Simulation summary

formula	symmetry	theory	remark	result
orthorhombic Ta₂NbN₃	Amm2	OFR2	doubtful: it includes the strain energy of another functional's geometry	formation energy -1.40 eV/atom
tetragonal In₄PAs₂Sb	P4̄2m	PET-OMAD-S (machine-learned potential)	-	volume 29.0 Å³/atom
orthorhombic CaLaIrCu	Amm2	MS1	-	volume 23.5 Å³/atom
In5P4Sb	I-4	BEEF-vdW	-	hole mass (harmonic mean over directions) 0.084 m_e